DFT (r2SCAN) predicts that the (001) surface of caesium chromate (Cs2CrO4) (Pnma) (terminated by Cs over 2 O) has a computed gap at face of 3.38 eV. DFT (r2SCAN) predicts that the (010) surface of samarium orthoborate (SmBO3) (P-1) (terminated by O over O and Sm) (remark: 4f levels left out) has a computed gap at face of 4.60 eV. DFT (r2SCAN) predicts that the (001) surface of CuCd2P2O8 (P-1) (terminated by O over O and Cd) has a computed gap at face of 1.74 eV. r2SCAN+U predicts that the (110) surface of GeV2O4F2 (Pnma) (ending in O over V) has a computed gap at face of 1.26 eV. DFT (r2SCAN) gives the (102) surface of CoSi3P3 (P21) (terminated by Si over P) a computed gap at face of 0.45 eV. r2SCAN+rVV10 gives the (010) surface of tin(II) methylphosphonate (CH3O3PSn) (P21/c) (terminated by H over H and C) a computed gap at face of 4.13 eV. r2SCAN+rVV10 gives the (0001) surface of Sb2Se2S (R-3m) (terminated by Se over Sb) a computed gap at face of 0.12 eV. DFT (r2SCAN) gives the (31-1) surface of lead fluoride sulfate (Pb2(SO4)F2) (C2/c) (terminated by PbO3F over S) a computed gap at face of 4.25 eV.